Simulation summary

DFT-HSE06 predicts that ordered PbZnS0.5Se1.5 (No. 6) (in the Pb2Cd2SSe3 lattice) has a computed band-gap energy of 0.75 eV.